{"formula": "Sb substituting for Si at the Σ9 (221)[1-10] symmetric tilt grain boundary in fluorite CoSi2", "case": "substituting for Si 2.0 Å from the boundary plane, one solute atom per 1.27 nm²", "xc": "r²SCAN", "remark": "not checked against measurements", "segregation energy E_seg (zero: solute substituting in bulk CoSi2, negative: bound) [eV]": -0.14}
{"formula": "Si-site Co at the coincidence heterointerface of CoSi2(111) (Si termination) with TaN(0001) (WC prototype, Ta termination)", "case": "antisite at an Si site, 2.4 Å from the interface plane, 0.86 nm² of interface per antisite, matching 7:12 surface unit cells, rotated 10.9°, TaN at -2.2% and -2.2% strain", "xc": "r²SCAN", "remark": "not checked against measurements; an idealized interface, with no sites tried inside the TaN", "segregation energy E_seg (zero: solute substituting in bulk CoSi2, negative: bound) [eV]": -0.04}
{"formula": "Co substituting for Si at the coincidence interface of Si-terminated CoSi2(111) with N-terminated wurtzite AlN(000-1)", "case": "interface area per antisite atom 1.10 nm², commensurate at 9:13 surface cells, 13.9° twist, AlN strains 0.7% / 0.7%", "xc": "r²SCAN", "remark": "not checked against measurements; an idealized interface, with no sites tried inside the AlN; the antisite atom relaxes over 1 Å off that site", "lowest segregation energy, referenced to a substitutional site in bulk CoSi2 (negative values favour segregation) [eV]": -0.86}
{"formula": "P substituting for Si at the coincidence interface of Si-terminated CoSi2(111) with Ti(0001)", "case": "one solute atom per 0.86 nm², matched at 7:12 surface cells, rotated by 10.9°, Ti strained by -2.2% and -2.2%", "xc": "RPBE", "remark": "not checked against measurements; an idealized interface, with no sites tried inside the Ti; the partner has distorted; the interface was relaxed in a higher electronic state", "lowest segregation energy, referenced to a substitutional site in bulk CoSi2 (negative values favour segregation) [eV]": -0.63}
{"formula": "Cu-for-Si substitution at the β-Si3N4(0001)/Si-terminated CoSi2(111) CSL interface", "case": "interfacial solute density of one atom per 0.49 nm², 4:1 surface cells in coincidence at 0°, Si3N4 side strained by -1.2% and -1.2%", "xc": "RPBE", "remark": "not checked against measurements; an idealized interface, with no sites tried inside the Si3N4", "lowest segregation energy, referenced to a substitutional site in bulk CoSi2 (negative values favour segregation) [eV]": -0.41}